DFT results

| Crystal | Space group | Theory | Remark | Result |
|---|---|---|---|---|
| Pnma NdBO3(101) on Pca21 HfO2(100) | - | r2SCAN+rVV10 | - | work of separation 1.56 J/m²; shortest distance across 1.57 Å; interface dipole -1.18 eV |
| P4/nmm PrOI(001) on Fd-3m Si(100), fit 2 | - | r2SCAN+rVV10 with HSE06 band edges | 4f levels left out | valence offset (film less substrate) -1.94 eV; conduction offset (film less substrate) 1.27 eV |
| LaGa₂(101̄2) deposited on Cu₂ZnSiTe₄(001) | - | r2SCAN+rVV10 | - | shortest distance across 2.37 Å; interface dipole -1.57 eV |
| AgAuF₄(100) deposited on SnO(001) | - | r2SCAN+rVV10 | - | work of separation 1.74 J/m²; shortest distance across 2.00 Å; interface dipole 2.51 eV |
| Fm-3m Pd(111) on Pnma IrGe(011) | - | r2SCAN+rVV10 | - | work of separation 3.27 J/m²; shortest distance across 2.29 Å; contact potential 0.519 eV |
| FeNi₄Zn₃ | P4/mmm, tetragonal | r2SCAN meta-GGA | the magnetic order is undecided | largest atomic moment 3.13 μB; magnetisation 0.00 T; size of the spin polarisation at Fermi level 0.00 %; lead of parallel spins over the best other order -2 meV per magnetic atom |
| Ir(111)/ML PdS₂ | - | r2SCAN+rVV10 with HSE06 band edges | the sheet didn't stay whole; this method failed a lab check: a barrier's change between two contacts, against spectra | electron barrier 0.642 eV; hole barrier 1.60 eV |
| Sb₂Se₃(100)/CsPbF₃(110) | - | r2SCAN+rVV10 with HSE06 band edges | - | valence offset (film less substrate) -0.546 eV; conduction offset (film less substrate) -1.97 eV |
| AlNbO₄(001)/MoO₃(100) | - | r2SCAN+rVV10 with HSE06 band edges | - | valence offset (film less substrate) 1.37 eV; conduction offset (film less substrate) 3.28 eV |
| RuSb₂(010)/GeSb₂Te₄(0001) | - | r2SCAN+rVV10 with HSE06 band edges | - | valence offset (film less substrate) -0.508 eV; conduction offset (film less substrate) -0.214 eV |
| Sn(110) deposited on LuIr₂(110), fit 2 | - | r2SCAN+rVV10 | - | work of separation 3.16 J/m²; shortest distance across 2.61 Å; contact potential -0.313 eV |
| Ru(101̄1) deposited on Hf₃Te₂(001) | - | r2SCAN+rVV10 | - | work of separation 1.83 J/m²; shortest distance across 2.56 Å; contact potential 0.898 eV |